First-principles data

Compound	Symmetry	System	Functional	Remark	Formation energy from the elements [eV/atom]	measured
Zn3Cd2MgS6	P31m	-	DFT (LDA)	doubtful: it includes the strain energy of another functional's geometry	-0.90	-
FeSc2MnO6	R-3	-	DFT-PBEsol	not the ground state	-2.49	-
MnPtSe4	C2/m	-	r2SCAN+rVV10	not the ground state	-0.55	-
LaC8	P6/mmm	-	DFT-HSE06	doubtful: it includes the strain energy of another functional's geometry	-0.10	-
Ba2IrCuS6	I4/m	-	DFT-PBEsol	-	-0.95	-
ZnAu2GeS4	Pmn2_1	-	PET-OMAD-S (machine-learned potential)	-	-0.25	-
Sc4Te3SeCl4	Fmm2	-	rev-vdW-DF2	-	-1.75	-
SrRh2Sn2	I4/mmm	-	DFT-HSE06	doubtful: it includes the strain energy of another functional's geometry	-0.76	-
Nb5C2	C2/c	-	DFT-PBEsol	-	-0.40	-
Bi2Sb2Te3	R-3m	-	DFT (LDA)	doubtful: it includes the strain energy of another functional's geometry	-0.06	-
GaIn2AlMg10Ca2	C2	-	AM05	doubtful: it includes the strain energy of another functional's geometry	-0.13	-
PtTaTe5	Cmcm	2D form, layer count 1	rev-vdW-DF2	-	-0.23	-
NiCoTi2Ge2	Pmc2_1	-	PET-OMat-S (machine-learned potential)	-	-0.64	-
Ga2Ru2V3	R-3m	-	DFT-PBEsol	-	-0.35	-
VTa2NbC4	R3m	-	PET-MAD-S 1.6 (machine-learned potential)	-	-0.68	-
Al2CuNi3	P4/mmm	-	r2SCAN+rVV10	-	-0.45	-
Al3GaSb4	P-43m	-	DFT-PBEsol	-	-0.11	-
hexagonal HgO	-	-	DFT-HSE06	doubtful: it includes the strain energy of another functional's geometry	-0.25	formation enthalpy -89.54 kJ/mol (red hexagonal)
PtNiCu6	C2/m	-	DFT-r2SCAN	-	-0.05	-
Al4CdSbAs3Se	Pm	-	WC	doubtful: it includes the strain energy of another functional's geometry	-0.40	-
Cu4SiGe	Imma	-	SCAN+rVV10	doubtful: it includes the strain energy of another functional's geometry	0.02	-
Sn2ZnTm	P4/nmm	-	DFT-r2SCAN	-	-0.41	-
MgCuHfO4	Imma	-	DFT-HSE06	doubtful: it includes the strain energy of another functional's geometry	-2.50	-
RbLiZnO2	I-4m2	-	DFT-r2SCAN	-	-1.68	-
Ni5FeMn4	P4/mmm	-	PET-OMat-S (machine-learned potential)	-	-0.04	-
Ga2ZrHf5O2	Amm2	-	DFT-HSE06	-	-1.32	-
Cu2Ag3	I4/mmm	-	MACE-MPA-0 (machine-learned potential)	-	0.05	-
ZnAu3	R-3m	-	DFT-r2SCAN	-	-0.09	-
LaBiFe2O6	R32	-	DFT-PBEsol	doubtful	-1.88	-
InY5Te4	I4/m	-	r2SCAN+SOC	doubtful: it includes the strain energy of another functional's geometry	-1.41	-
Ru2LaGeP	I4mm	-	r2SCAN+SOC	-	-0.98	-
ZnMn2C	R-3m	-	DFT-r2SCAN	doubtful	-0.12	-